## B11 TiAg, +1.6% strain applied along the [110] axis
DFT (r2SCAN) results
lattice constant a: 2.909 Å
lattice constant c: 8.128 Å
density: 7.524 g/cm³
mean distance to the nearest neighbour: 2.834 Å
shortest distance from Ti to its first shell of neighbours: 2.770 Å
longest distance from Ti to its first shell of neighbours: 2.949 Å
measured: unstrained TiAg (tP4, P4/nmm): a = 4.11 Å

## alpha-PbO (P4/nmm), +1.5% uniaxial strain along [001]
r2SCAN+rVV10 results
lattice constant a: 3.984 Å
density: 9.222 g/cm³
mean distance to the nearest neighbour: 2.321 Å
shortest distance from O to its first shell of neighbours: 2.321 Å
longest distance from O to its first shell of neighbours: 2.321 Å
mean transverse strain: -0.177 %
measured: unstrained PbO (red, tetragonal (litharge), P4/nmm): density 9.34 g/cm³ (303 K); unstrained PbO (red, tetragonal, P4/nmm): a = 3.975, c = 5.023 Å (300 K)

## GeTe2 (Fdd2), +3% biaxial strain in the (001) plane
DFT (r2SCAN) results
lattice constant a: 13.98 Å
lattice constant b: 26.73 Å
lattice constant c: 7.622 Å
density: 4.586 g/cm³
mean distance to the nearest neighbour: 2.607 Å
shortest distance from Ge to its first shell of neighbours: 2.600 Å

## monoclinic NiGa₂S₄ (C2/m, #12)
rVV10 results
lattice constant a: 6.362 Å
lattice constant b: 3.670 Å
lattice constant c: 12.07 Å
density: 3.848 g/cm³
mean distance to the nearest neighbour: 2.304 Å
β of the conventional cell: 90.05 °

## InTe (Fm-3m), -3% uniaxial strain along [111]
DFT (r2SCAN) results
lattice constant a: 6.213 Å
density: 6.722 g/cm³
mean distance to the nearest neighbour: 3.106 Å
shortest distance from In to its first shell of neighbours: 3.106 Å
longest distance from In to its first shell of neighbours: 3.106 Å
mean transverse strain: 1.085 %
measured: InTe (NaCl type, Fm-3m): a = 6.154 Å (metastable, retained from high pressure, X-ray powder diffraction); unstrained InTe (I4/mcm): density 6.29 g/cm³ (298 K)

## RbKLi2Se2 (P4mm), -3% biaxial strain in the (110) plane
DFT (r2SCAN) results
lattice constant a: 4.517 Å
lattice constant c: 7.181 Å
density: 3.362 g/cm³
mean distance to the nearest neighbour: 2.852 Å
shortest distance from Rb to its first shell of neighbours: 3.329 Å
longest distance from Rb to its first shell of neighbours: 3.461 Å

## monoclinic NbAu₅ (P2/m, #10)
DFT (r2SCAN) results
lattice constant a: 4.397 Å
lattice constant b: 4.006 Å
lattice constant c: 6.398 Å
density: 16.91 g/cm³
mean distance to the nearest neighbour: 2.807 Å
mean distance from Nb to its 12 nearest neighbours: 2.910 Å

## trigonal ScAl₃N₄ (P3m1, #156), (0001)-plane biaxial strain: +1%
DFT (r2SCAN) results
lattice constant a: 3.227 Å
lattice constant c: 10.20 Å
density: 3.283 g/cm³
mean distance to the nearest neighbour: 1.915 Å
shortest distance from N to its first shell of neighbours: 1.883 Å
longest distance from N to its first shell of neighbours: 2.166 Å

## hexagonal Ni₃Ge (P6₃/mmc, #194), +2.4% strain applied along the [11̄00] axis
DFT (r2SCAN) results
lattice constant a: 5.104 Å
lattice constant c: 4.014 Å
density: 9.269 g/cm³
mean distance to the nearest neighbour: 2.480 Å
shortest distance from Ni to its first shell of neighbours: 2.476 Å
longest distance from Ni to its first shell of neighbours: 2.564 Å

## TiCu2Al2 (I4/mmm)
DFT (r2SCAN) results
lattice constant a: 3.014 Å
lattice constant c: 15.46 Å
density: 5.414 g/cm³
mean distance to the nearest neighbour: 2.535 Å

## orthorhombic SrCuH₃ (Cmc2₁, #36), under 5 GPa
DFT (r2SCAN) results
lattice constant a: 4.837 Å
lattice constant b: 10.50 Å
lattice constant c: 4.423 Å
density: 4.559 g/cm³
mean distance to the nearest neighbour: 1.768 Å
shortest distance from H to its first shell of neighbours: 1.597 Å

## triclinic Cu₄Zn₂Sn₂Se₇S (P1, #1), under 4.5 GPa
DFT (r2SCAN) results
lattice constant a: 6.479 Å
lattice constant b: 6.771 Å
lattice constant c: 7.788 Å
density: 5.868 g/cm³
mean distance to the nearest neighbour: 2.345 Å
shortest distance from Zn to its first shell of neighbours: 2.319 Å